β-Ga2O3 (C2/m), S on O's site next to a vacancy of O, on the O site with 3 Ga neighbours at a mean 1.91 Å and the O site with 4 Ga neighbours at a mean 2.01 Å, net spin 1 μB at charge +3 and 0 μB at charge +2 by DD-r2SCAN (remark: one charge is never the lowest (negative U); the same atoms are lower as another defect; the pair isn't bound at some charges; the host also self-traps holes; such values missed their lab check) => E_opt (vertical), hole photoionization to the valence band from charge +3 2.54 eV
diamond cubic Si (Fd-3m), Zn on Si's site next to interstitial C, net spin 1 μB at charge -1 and 0 μB at charge -2, in a metastable form at charge -1 by DD-r2SCAN (remark: the same atoms are lower as another defect; such values missed their lab check) => E_abs for electron photoemission to the conduction band from q = -2 (vertical) 0.24 eV, photon energy of vertical emission on hole capture at charge -2, if radiative 0.91 eV, E_opt (vertical), hole photoionization to the valence band from charge -1 1.10 eV
hexagonal La2O3, point defect Ti_La, N↑ − N↓ equivalent to 1 μB at q = +2 and 0 μB at q = +1 by DD-r2SCAN (remark: the host also self-traps holes; such values missed their lab check) => E_opt (vertical), hole photoionization to the valence band from charge +2 2.29 eV
alpha-GaN, Vac_N–Fe_Ga complex, N↑ − N↓ equivalent to 4 μB at q = 0 and 3 μB at q = -1 by DD-r2SCAN (remark: such values missed their lab check) => E_abs for electron photoemission to the conduction band from q = -1 (vertical) 1.72 eV, photon energy of vertical emission on hole capture at charge -1, if radiative 1.97 eV